Ti4MnSe8 (titanium manganese selenide) (space group C2/m, monoclinic) by PBEsol+DMFT → maximum long-time d-shell magnetic moment in the paramagnetic phase 3.689 Bohr magnetons, maximum instantaneous local moment of a d shell 3.832 Bohr magnetons
TaCoS2 (tantalum cobalt sulfide) (space group P21/c, monoclinic), P = 6 GPa by PBEsol+DMFT → maximum long-time d-shell magnetic moment in the paramagnetic phase 0.329 Bohr magnetons, maximum instantaneous local moment of a d shell 1.444 Bohr magnetons, effective mass enhancement 1.443
Hf3PdO (hafnium palladium oxide) (space group Cmcm, orthorhombic) by PBEsol+DMFT → maximum long-time d-shell magnetic moment in the paramagnetic phase 0.024 Bohr magnetons, maximum instantaneous local moment of a d shell 0.858 Bohr magnetons, effective mass enhancement 1.004
AgMnO2 (space group P-1) by PBEsol+DMFT → maximum long-time d-shell magnetic moment in the paramagnetic phase 3.877 Bohr magnetons, maximum instantaneous local moment of a d shell 3.957 Bohr magnetons
Mn2Co2Pd2GaAl (space group P-4m2, tetragonal) by PBEsol+DMFT → maximum long-time d-shell magnetic moment in the paramagnetic phase 3.736 Bohr magnetons, maximum instantaneous local moment of a d shell 3.858 Bohr magnetons
FeAu5Ag2 intermetallic (space group I4/mmm, tetragonal) by PBEsol+DMFT → maximum long-time d-shell magnetic moment in the paramagnetic phase 2.753 Bohr magnetons, maximum instantaneous local moment of a d shell 2.843 Bohr magnetons
Ta2MoWS8 (tantalum molybdenum tungsten sulfide) (space group Pmm2, orthorhombic) by PBEsol+DMFT → maximum long-time d-shell magnetic moment in the paramagnetic phase 0.127 Bohr magnetons, maximum instantaneous local moment of a d shell 1.746 Bohr magnetons, effective mass enhancement 1.032
Fe7Ni9 intermetallic (space group I4/mmm, tetragonal) by PBEsol+DMFT (remark: not the ground state) → maximum long-time d-shell magnetic moment in the paramagnetic phase 2.375 Bohr magnetons, maximum instantaneous local moment of a d shell 2.652 Bohr magnetons
BaCr3O4 (barium chromium oxide) (space group Cmmm, orthorhombic) by PBEsol+DMFT (remark: not the ground state) → maximum long-time d-shell magnetic moment in the paramagnetic phase 3.850 Bohr magnetons, maximum instantaneous local moment of a d shell 3.916 Bohr magnetons
Ti2FeIr2PdTl2 (space group P-4m2, tetragonal), same cell size and shape as Ti2FeIr2PdAl2 by PBEsol+DMFT → maximum long-time d-shell magnetic moment in the paramagnetic phase 0.683 Bohr magnetons, maximum instantaneous local moment of a d shell 1.796 Bohr magnetons, effective mass enhancement 1.498
MnPd4In5 intermetallic (space group P4/mmm, tetragonal) by PBEsol+DMFT → maximum long-time d-shell magnetic moment in the paramagnetic phase 3.166 Bohr magnetons, maximum instantaneous local moment of a d shell 3.364 Bohr magnetons
TaNb2Si6 (tantalum niobium silicide) (space group P1, triclinic) by PBEsol+DMFT → maximum long-time d-shell magnetic moment in the paramagnetic phase 0.067 Bohr magnetons, maximum instantaneous local moment of a d shell 1.710 Bohr magnetons, effective mass enhancement 1.043